Simulation summary

| Crystal | Space group | Functional | Bulk modulus B [GPa] |
|---|---|---|---|
| Ti3Y2Cs2O10 | P2_1/c, monoclinic | r2SCAN+U+rVV10 | 79 |